DFT results

rutile TiO2 (P4_2/mnm), vacant oxygen site, charge +1, spin 1/2, about Cs symmetry, nucleus: O with 3 Ti at 1.75 to 2.03 Å, 2.03 Å from the atom with the most spin by DD-PBE0 on HSE06 geometries (remark: the defect's images may have set the spin's place; its structure isn't quite that of the measured centre) -> ¹⁷O A_iso 5.23 MHz, ¹⁷O anisotropic hfi parameter (A∥ − a)/2 -2.12 MHz, e²qQ/h for ¹⁷O 1.27 MHz, N↑ − N↓ in the atom's Voronoi cell 0.012 electrons
baddeleyite (ZrO2), nitrogen interstitial defect, charge 0, spin 1/2, about C1 symmetry, nucleus: O with 3 Zr at 2.05 to 2.13 Å, 3.68 Å from the atom with the most spin by HSE06 hybrid DFT (remark: this charge is never the stable one) -> ¹⁷O A_iso -2.60 MHz, ¹⁷O anisotropic hfi parameter (A∥ − a)/2 -1.60 MHz, e²qQ/h for ¹⁷O -0.97 MHz, electric field gradient asymmetry parameter 0.39, N↑ − N↓ in the atom's Voronoi cell 0.009 electrons, p contribution to the site's PAW-sphere spin magnetisation 0.007 electrons
alpha-quartz SiO2, carbon-germanium pair (C_Si–Ge_Si), charge -1, spin 1/2, about C1 symmetry, nucleus: O with 1 C at 1.40 Å and 1 Si at 1.62 Å, 4.07 Å from the atom with the most spin by r2SCAN on HSE06 geometries (remark: this charge is never the stable one; in a test radical the isotropic part was over 25% off the all-electron value) -> ¹⁷O A_iso -18.6 MHz, ¹⁷O anisotropic hfi parameter (A∥ − a)/2 -3.45 MHz
monoclinic HfO2, iron interstitial defect, charge +3, spin 3/2, about Ci symmetry, nucleus: O with 3 Hf at 2.07 to 2.08 Å, 3.63 Å from the atom with the most spin, mean of 2 alike by HSE06 hybrid DFT -> ¹⁷O A_iso -0.50 MHz, ¹⁷O anisotropic hfi parameter (A∥ − a)/2 -0.43 MHz, N↑ − N↓ in the atom's Voronoi cell 0.003 electrons, p contribution to the site's PAW-sphere spin magnetisation 0.002 electrons
α-Al2O3 (R-3c), native oxygen interstitial, charge +1, spin 1/2, about C1 symmetry, nucleus: O with 1 O at 1.33 Å and 3 Al at 1.90 to 2.08 Å, 1.33 Å from the atom with the most spin by DD-PBE0 on HSE06 geometries -> ¹⁷O A_iso -21.1 MHz, ¹⁷O anisotropic hfi parameter (A∥ − a)/2 -37.0 MHz, e²qQ/h for ¹⁷O -15.4 MHz, N↑ − N↓ in the atom's Voronoi cell 0.176 electrons
wurtzite ZnO (P63mc), Pt on Zn's site, charge +2, spin 1, about C3v symmetry, nucleus: O with 1 Pt at 2.03 Å and 3 Zn at 2.05 Å, 2.03 Å from the atom with the most spin by HSE06 hybrid DFT (remark: the ground state is unsure) -> ¹⁷O A_iso -1.99 MHz, ¹⁷O anisotropic hfi parameter (A∥ − a)/2 1.47 MHz, e²qQ/h for ¹⁷O -5.93 MHz, electric field gradient asymmetry parameter 0.00, N↑ − N↓ in the atom's Voronoi cell 0.015 electrons, p contribution to the site's PAW-sphere spin magnetisation 0.010 electrons
monoclinic Ga2O3, iron-hydrogen pair (Fe_Ga–H_i), charge +1, spin 5/2, on the Ga site with 6 O at a mean 2.00 Å, about Cs symmetry, nucleus: O with 3 Ga at 1.87 to 2.10 Å and 1 Fe at 1.97 Å, 1.97 Å from the atom with the most spin by r2SCAN on HSE06 geometries (remark: in a test radical the isotropic part was over 25% off the all-electron value) -> ¹⁷O A_iso -13.5 MHz, ¹⁷O anisotropic hfi parameter (A∥ − a)/2 -3.70 MHz
ZrHfO4 (Pc), substitutional lanthanum on the zirconium site, polar orthorhombic phase, Hf and Zr in alternate (001) planes, charge 0, spin 1/2, about C1 symmetry, nucleus: O with 1 Hf at 2.08 Å, 1 O at 2.08 Å, 1 Zr at 2.12 Å and 1 La at 2.32 Å, with the most spin by PBEsol on HSE06 geometries (remark: a lower, rearranged state exists) -> ¹⁷O A_iso -38.3 MHz, ¹⁷O anisotropic hfi parameter (A∥ − a)/2 -70.0 MHz, e²qQ/h for ¹⁷O -6.77 MHz, N↑ − N↓ in the atom's Voronoi cell 0.439 electrons
hexagonal La2O3 (P-3m1), substitutional nitrogen on the oxygen site, charge 0, spin 1/2, on the O site with 6 La at a mean 2.73 Å, about D3d symmetry, nucleus: O with 4 La at 2.37 to 2.43 Å, 3.14 Å from the atom with the most spin, mean of 6 alike by HSE06 hybrid DFT -> ¹⁷O A_iso -0.76 MHz, ¹⁷O anisotropic hfi parameter (A∥ − a)/2 -1.21 MHz, e²qQ/h for ¹⁷O -0.31 MHz, electric field gradient asymmetry parameter 0.42, N↑ − N↓ in the atom's Voronoi cell 0.006 electrons, p contribution to the site's PAW-sphere spin magnetisation 0.004 electrons